First-principles data

r²SCAN run on Nb3V2Rh in Cmmm finished: niobium 4d occupation number per atom = 4.3, mean energy of the filled niobium 4d states measured from the Fermi level = -2.20 eV, vanadium 3d occupation number per atom = 3.9, mean energy of the filled vanadium 3d states measured from the Fermi level = -1.36 eV, rhodium 4d occupation number per atom = 8.2, mean energy of the filled rhodium 4d states measured from the Fermi level = -3.58 eV